formula & case & functional & intrinsic atomic orbital (IAO) charge on the Si center [e] & leaving-silicon IAO charge [e] & WBI(Si–O, new bond) \\
\hline
second intermediate in the aqueous cleavage of the Si-Si bond of SiF3-Si(SiH3)3 (a cluster model of silicon) by OH⁻ & 3 further explicit waters, etchant at 1 mol/L, associative path; at this point: with the bond broken and a new group on the center & ωB97M-V/SMD//B3LYP-D4 & 2.12 & -0.53 & 0.88 \\